Calculated properties

Crystal  Case  Functional  Remark  Formation enthalpy change ΔH_f of the defect (q = -1, E_F = E_VBM) at +1.5% hydrostatic volumetric strain [meV]  Strain-induced change in formation energy of the defect in charge state -1 with the Fermi level at the valence band maximum, most favourable orientation, (001) biaxial strain of +2% [meV]
gallium monoarsenide  Mg_Ga–O_As center, ground-state configuration in each charge state  HSE06  a charge isn't stable at this strain  81  -86